Computed values

formula, case, theory, "chlorine-tin distance in the transition-state geometry, for the bond that forms [angstrom]", "germanium-fluorine distance in the transition-state geometry, for the bond that forms [angstrom]", "r(Ge-Cl) at the TS, bond broken [angstrom]", "r(F-Sn) at the TS, bond broken [angstrom]", lower limit of the imaginary vibrational frequency at the transition state [cm⁻¹]
SnF₄(001) surface, "ligand transfer F* + GeCl4 → Cl* + GeFCl3, which hands Cl to a top Sn atom (originally bonded to 6 F), periodic surface cell, 1.65 nm² in area", r2SCAN+rVV10, 2.47, 2.03, 2.44, 2.08, 72